Simulation summary

Q: What does r²SCAN give for Co₂Ga₉Sr (P6/mmm, #191)?
A: The plasma frequency is 3.41 eV, the rms Fermi velocity is 7.56 ×10⁵ m/s, the resistivity times mean free path is 32.8 ×10⁻¹⁶ Ω m², the lowest plasma frequency is 3.14 eV, the highest plasma frequency is 3.89 eV and the resistivity times mean free path along best axis is 25.9 ×10⁻¹⁶ Ω m².